First-principles data

crystal & space group & functional & result \\
\hline
HgMgSe$_2$ & P3m1, #156 & r2SCAN+rVV10 & hole mass (in the ab plane) 1.8 m_e; hole mass (along c) 1.4 m_e \\
GaGe$_3$Hf$_2$ & Amm2, #38 & r²SCAN & states at Fermi level with spin-orbit coupling 0.22 per eV per atom \\
Al$_3$Ba$_2$Ir$_2$ & C2/m, #12 & r²SCAN & mean Bader charge (Ba) 1.11 e; mean Bader charge (Ir) -3.24 e; mean Bader charge (Al) 1.42 e \\
CsBiMn2Br8 & R32 & r2SCAN+U+rVV10 & electron mass (in the ab plane) 4.4 m_e; electron mass (along c) 19 m_e \\
Ba2InTiS5 & Cmc21 & r2SCAN+rVV10 & mean Bader charge (Ba) 1.48 e; mean Bader charge (In) 1.31 e; mean Bader charge (Ti) 1.69 e; mean Bader charge (S) -1.19 e \\
Al$_3$CdLi$_4$ & P$\bar{4}$m2, #115 & r²SCAN & interband ε2 (3 eV) 28; interband ε2 (5 eV) 2.8 \\
Br$_5$Cs$_2$Li$_3$ & C2/m, #12 & r2SCAN+rVV10 & elastic constant (C46) 0.0 GPa \\
Ba$_7$Mo$_4$N$_{16}$Sr$_5$ & P2$_1$, #4 & r²SCAN & mean electron mass 1.20 m_e \\